crystal  space group  functional  lowest optical phonon at the zone centre (negative if imaginary) [cm⁻¹]
La₃CoGa₃Sn₂  P-62m  GGA-PBEsol  74.19
IrRhNi₂Al₄  R-3m  MACE-MPA-0 (machine-learned potential)  85.43
Cd₆Se₅Te  P31m  PET-OMAD-S (machine-learned potential)  30.32
La₃PSe₂  Immm  PET-OMat-S (machine-learned potential)  73.30
Co8Ga  I4/mmm  GGA-PBEsol  151.1
Cu₃Al₄  R3m  EAM (force field)  58.06
Ba₂Rh  P-3m1  PET-MAD-S 1.6 (machine-learned potential)  13.90
VTi₃C₃N  R3m  GGA-PBEsol  165.0